* AlFe₂CrB₄ (No. 47): PBEsol density 5.84 g/cm3, Fermi-level density of states 0.40 per eV per atom
* RhLi (No. 221): r2SCAN density 7.58 g/cm3, cohesive energy Ec 3.44 eV atom⁻¹, Fermi-level density of states 0.89 per eV per atom
* ZrSc₂CaO₆ (No. 146): r2SCAN density 4.21 g/cm3, E_compound − E_competing phases 40 meV/atom, cohesive energy Ec 6.97 eV atom⁻¹
* Lu13Pd6 (Im-3): r2SCAN density 10.24 g/cm3, E_compound − E_competing phases 124 meV/atom, cohesive energy Ec 4.76 eV atom⁻¹, Fermi-level density of states 0.94 per eV per atom